Simulation summary

| Formula | System | Method | Remark | Reacting Mo-O distance at the transition state [Å] | Reacting Mo-C distance at the transition state [Å] |
|---|---|---|---|---|---|
| amorphous Si₃N₄ with surface densities of 4.3 NH₂ and 4.3 NH per nm² | reaction [C5H7O2]* + Mo(cht)(CO)3 → [C5H7O2]Mo(cht)(CO)2* + CO (Mo(cht)(CO)3 = tricarbonyl(cycloheptatriene)molybdenum) at a full inhibitor layer of acetylacetone (enol) (bound by Hacac + NH2* → C5H7O2* + NH3; 3.4 per nm²), less one molecule per cell,, 1.16 nm² surface unit cell | r2SCAN+rVV10 | an unconfirmed saddle; one patch of a glass that a learned potential made; the slab has a lower form | 2.15 | 2.57 |